First-principles data

Q: What does r2SCAN give for orthorhombic AlPtO4 in No. 47?
A: The theoretical density is 7.874 g cm⁻³ and the mean nearest-neighbour distance is 1.917 angstrom.

Task: estimate the DD-RSH-CAM result for triclinic C6H5ClN2 in No. 2.
Answer: calculated minimum direct band gap 5.415 eV

Q: What does r2SCAN give for orthorhombic Al4Sb3Se in No. 65?
A: The volume per atom is 22.6 Å³/atom.

Q: What does HSEsol+SOC give for cubic MgZn3O in No. 221?
A: The density of states within about 0.2 eV of the Fermi energy is 0.269 states/eV per atom, the elastic stiffness coefficient c11 is 73.91 GPa, the elastic stiffness coefficient c12 is 87.91 GPa and the elastic stiffness coefficient c44 is 32.39 GPa.

Q: What does r2SCAN give for Ba3HfMn2O9 in P-3m1 (+1.5% shear strain between [0001] and [11-20])?
A: The mean nearest-neighbour distance is 2.107 angstrom, the min. Ba–1NN distance is 2.738 angstrom and the distance from barium to the furthest atom in its first coordination sphere is 2.903 angstrom.

Q: What does PBEsol+SOC give for monoclinic LaO2 in No. 12?
A: The calculated band gap E_g is 3.32 eV.

Task: estimate the r2SCAN result for monoclinic Nb2Ru2C3 in No. 12 (biaxially strained by -1% in the (010) plane).
Answer: volume per atom 11.8 Å³/atom

Task: estimate the HSE06+D3(BJ) result for trigonal W2Ta2S7Te in No. 156.
Answer: density of states within about 0.4 eV of the Fermi energy 0.278 states/eV per atom

Task: estimate the EV93 result for monoclinic C3H2F6O4S2 in No. 4 (at a pressure of 4 GPa).
Answer: calculated band gap E_g 5.67 eV

Task: estimate the PBEsol result for orthorhombic RuCo3Eu2Si4 in No. 21 (under uniaxial strain of +2% in the [010] direction).
Answer: volume per atom 15.5 Å³/atom

Task: estimate the PET-OMat-S (machine-learned potential) result for Pu2C3-type Y2C3.
Answer: volume per atom 14.0 Å³/atom

Task: estimate the r²SCAN+D3(BJ) result for monoclinic AlBiO3 in No. 11.
Answer: formation enthalpy -2.31 eV/atom

Q: What does r²SCAN-L give for tetragonal GaIn4Ti5 in No. 123?
A: The density of states within about 0.2 eV of the Fermi energy is 0.791 states/eV per atom.

Task: estimate the r2SCAN result for tetragonal NbYO4 in No. 88 (remark: doubtful).
Answer: m_h* (harmonic average over directions) 2.101 m₀

Q: What does PET-MAD-S 1.6 (machine-learned potential) give for tetragonal HgZrMg in No. 129 (lattice parameters set to MgZrZn values) (remark: doubtful: it relaxed to a cell whose proportions differ from the given one's by over 8%)?
A: The elastic stiffness coefficient c44 is 73.67 GPa, the Hill-averaged Poisson ratio is 0.377, the speed of sound (longitudinal, polycrystalline) is 3.872 km s⁻¹, the transverse elastic wave velocity in the polycrystal is 1.722 km s⁻¹ and the θ_D from the mean sound velocity is 214.3 K.

Q: What does PBEsol give for CaHfSiO5 in C2/c?
A: The volume per atom is 12.6 Å³/atom.